Compound; System; Method; Remark; Result
reaction AlH3(N(CH3)3)* → AlH3* + N(CH3)3* on Al/Sc-terminated Al3Sc(111) precovered with 3.4 N(CH3)2 per nm²; 1.16 nm² cell; harmonic transition-state theory on RPBE//rev-vdW-DF2; "the layer rearranges into a higher form than its reference, and a lower one may exist; only an estimate, as no saddle converged; may be too fast, as any rise to the separated fragments isn't counted"; log10(sr) at 300 °C, with sr the reactive sticking coefficient without blocking by the layer -15.6
reaction chd* → cyclo[CH2CHCHCHCHCH]* + H* on Ir(111) precovered with 5.8 CO per nm²; 1.03 nm² cell, chd: 1,3-cyclohexadiene; harmonic transition-state theory on r2SCAN+rVV10//rev-vdW-DF2; "the same calculation in rev-vdW-DF2 missed its lab check on clean surfaces' barriers; the layer rearranges into a higher form than its reference, and a lower one may exist; any barrier to entering the layer is left out; may be too fast, as any rise to the separated fragments isn't counted"; log10(sr) at 300 °C, with sr the reactive sticking coefficient without blocking by the layer 0.0
the reaction Ru(Me-amd)2(CO)2* → Ru(CH3NC(CH3)NCH2)(Me-amd)(CO)2* + H* on Ru(0001) precovered with 23.9 B per nm²; 1.59 nm² cell, Me-amd: N,N'-dimethylacetamidinate; harmonic transition-state theory on rev-vdW-DF2; "this method missed its lab check on clean surfaces' barriers; the saddle has no imaginary mode on a rigid slab; the surface itself rearranges; the search may have missed a lower arrangement of the layer; may be too fast, as any rise to the separated fragments isn't counted"; log₁₀ of the surface reaction probability per collision from the gas phase at 300 °C 0.0
elementary step (CH3)2NNH2* → N(CH3)2* + NH2* on the Mo(110) surface precovered by acetylacetonate (2.3 per nm²); 1.75 nm² cell, acac: acetylacetonate; harmonic transition-state theory on RPBE//rev-vdW-DF2; "the layer has a lower arrangement that the search missed; any barrier to entering the layer is left out; may be too fast, as any rise to the separated fragments isn't counted"; log10(sr) at 300 °C, with sr the reactive sticking coefficient without blocking by the layer -14.5
the reaction RhCl(CO)2* → Rh(CO)2* + Cl* on Rh(211) precovered with 7.5 CH3 per nm²; 1.07 nm² cell; harmonic transition-state theory on rev-vdW-DF2; "this method missed its lab check on clean surfaces' barriers; the barrier may be too high, as the path starts above the reactants' lowest state; the saddle has no imaginary mode on a rigid slab; may be too fast, as any rise to the separated fragments isn't counted"; log10(sr) at 300 °C, with sr the reactive sticking coefficient without blocking by the layer 0.0
AlCl3(ad) → AlCl2(ad) + Cl(ad) on Al/Ni-terminated NiAl(110) precovered with CH2CHCH2 at 3.2 × 10¹⁴ cm⁻²; 0.94 nm² cell; harmonic transition-state theory on rev-vdW-DF2; "this method missed its lab check on clean surfaces' barriers; the surface itself rearranges; any barrier to entering the layer is left out; may be too fast, as any rise to the separated fragments isn't counted"; log10(sr) at 300 °C, with sr the reactive sticking coefficient without blocking by the layer 0.0
reaction IrCl(CO)3* → IrCl(CO)2* + CO* on Si-terminated IrSi(011) (axes b < a < c) precovered with 19.1 Ir per nm²; 1.57 nm² cell; harmonic transition-state theory on r2SCAN+rVV10//rev-vdW-DF2; "the same calculation in rev-vdW-DF2 missed its lab check on clean surfaces' barriers; may be too fast, as any rise to the separated fragments isn't counted"; log₁₀ of the surface reaction probability per collision from the gas phase at 300 °C 0.0
the reaction SiCl4* → SiCl3* + Cl* on Co/Si-terminated CoSi(100) precovered with 1.9 (EtCp) per nm²; 1.56 nm² cell; harmonic transition-state theory on r2SCAN+rVV10//rev-vdW-DF2; "the same calculation in rev-vdW-DF2 missed its lab check on clean surfaces' barriers; any barrier to entering the layer is left out; DFT didn't follow the whole path; the slab's lower magnetic state isn't used; may be too fast, as any rise to the separated fragments isn't counted"; log10(sr) at 300 °C, with sr the reactive sticking coefficient without blocking by the layer -2.4